First-principles data

gas-phase reaction BiH2(OMe) → BiH + MeOH
functional: ωB97M-V//PBE0-D3(BJ)
remark: not checked against measurements; the products need a change of spin
ΔH‡ (298 K), one step: 153.9 kJ/mol
single-step Gibbs free energy barrier at 298 K and 1 bar: 153 kJ/mol
single-step Gibbs free energy barrier at 500 K and 1 bar: 152 kJ/mol
single-step Gibbs free energy barrier at 700 K and 1 bar: 152 kJ/mol

fluorosilicate glass (SiOF) with 7% F (modelled as Si36F8O68), one H2O molecule, at one cell's lowest site, centred 2.64 Å from the nearest atom of the undisturbed glass, closest contact H to O 1.91 Å, at rest
functional: r2SCAN+rVV10
remark: the glass is a bond-switching model
net Bader charge on the molecule: 0.00 e
largest bond distance within the molecule: 0.970 Å
maximum displacement d_max of any glass atom: 0.18 Å
glass strain energy: 0.09 eV

beta-Si3N4 (P63/m), P on Si's site next to interstitial H, charge 0, atom: N with 1 H at 1.01 Å and 2 Si at 1.69 Å, 1.0 Å from the defect
functional: r2SCAN
N Bader charge q (ground state): -2.01 e
Bader charge difference Δq of N (defective minus pristine crystal): 0.30 e

protolytic equilibrium [WO₂Cl₂(H₂O)₂] ⇌ [WO₂Cl₂(OH)(H₂O)]⁻ + H⁺ in aqueous medium
functional: DLPNO-CCSD(T)/CBS//B3LYP-D4 plus ωB97M-V/SMD solvation with no outer waters and a literature proton hydration energy
remark: the same calculation in ωB97M-V/SMD missed its lab check; the method's mean absolute error on like measurements is 4.4 log units
pKa (25 °C): -0.7

am-SiO₂ with a surface concentration of 4.1 Si-CH₃ moieties per nm², C atom (in C3H6O2; bonded to 3 H and C) of reacted EtCOOH (turned into C4H9O2 (with CH3 from the slab, on Si)), coverage 0.69 per nm²
functional: r2SCAN ΔSCF on r2SCAN+rVV10 geometries
remark: not checked against measurements; one small patch, and a learned potential made the glass; other products may be lower
core-level C 1s binding-energy shift (relative to C bonded to 3 H and C in gaseous EtCOOH): -1.12 eV
initial-state part of the C 1s shift (relative to C bonded to 3 H and C in gaseous EtCOOH): -0.27 eV
final-state (screening) part of the C 1s shift (relative to C bonded to 3 H and C in gaseous EtCOOH): -0.85 eV

adlayer of atomic C on Si-terminated IrSi(011) (axes b < a < c), 1.57 nm² cell
functional: rev-vdW-DF2
remark: not checked against measurements; the surface itself rearranges
adlayer formation energy per adsorbate at 5.1/nm², with gaseous CH₄ and H₂ as reference states: 2.85 eV

unpassivated RuAl(110) surface, etch step SF6(g) → F (on 1 Al) + SF5 (on 2 Ru), where the SF5 is held only through its F, with no bond from its S to the surface (SF6 breaking its S-F bond), 1.00 nm² cell
functional: transition-state theory on r2SCAN+rVV10
remark: not checked against measurements; r2SCAN+rVV10's magnetism here may be an artefact
log10 of the rate per vacant site in s⁻¹ for barrier crossing from the gas phase, 1 Torr and 25 °C: 3.7
log10 of the rate per vacant site in s⁻¹ for barrier crossing from the gas phase, 1 Torr and 250 °C: 3.8
log10 of the rate per vacant site in s⁻¹ for barrier crossing from the gas phase, 1 Torr and 600 °C: 4.1
log10(k/s⁻¹) from the adsorbed state at 25 °C: 9.6
log10(k/s⁻¹) from the adsorbed state at 250 °C: 11.3

isolated neutral Na–Os atom pair, lowest electronic state found, classical scattering by the repulsive part of the potential, by centre-of-mass energy
functional: scalar-relativistic r2SCAN
remark: not checked against measurements
σ_MT(E = 100 eV): 3.62 Å²
σ_MT(E = 300 eV): 2.17 Å²
σ_MT(E = 1000 eV): 1.12 Å²
σ_MT(E = 3000 eV): 0.560 Å²

Ge-doped o-ZrO₂ (Pca2₁) at 12.5% of the cation sites, with the dopants layered in successive adjacent cation planes perpendicular to a, stress-free, Zr28Ge4O64 cell
functional: PBEsol
average clamped static dielectric constant: 26.2
clamped static relative permittivity along a (long axis): 21.6
κ along b (static, fixed strain): 27.7
ε_33^S (static, polar axis c): 29.5

the gas-phase ion-pair formation e⁻ + Si3Cl8 → Si(SiCl3)Cl2⁺ + SiCl3⁻ + e⁻, parent molecule: octachlorotrisilane
functional: r2SCAN-D4//ωB97X-D3(BJ)
remark: not checked against measurements
thermochemical threshold at 0 K: 7.87 eV

gallium monoarsenide (F-43m, cubic), substitutional Sn on the Ga sublattice at an anti-phase boundary on (110), after sliding sideways from the ideal structure, charge +1
functional: PBEsol on r2SCAN geometries
remark: not checked against measurements
ΔE_seg (site adjacent to the fault plane, nearest position, negative = segregation favored): -0.232 eV

(In, Ta):Hf₀.₅Zr₀.₅O₂, antipolar orthorhombic Pbca, In/(all cations) = 12.5%, Ta/(all cations) = 12.5%, stress-free, one quasi-random Hf12Zr12In4Ta4O64 cell
functional: HSE06 on r2SCAN+rVV10 geometries
remark: not checked against measurements
E_HOMO − E_HOMO(polar Pca2_1 phase), anion-aligned: -0.02 eV
anion-aligned conduction band edge, with the polar Pca21 phase's conduction band edge as zero: -0.07 eV